According to PET-OMat-S (machine-learned potential), Ba2Se4Ti (I4/mmm, No. 139) (remark: without LO-TO splitting) has a highest-frequency Γ mode without LO–TO splitting of 192 cm^-1.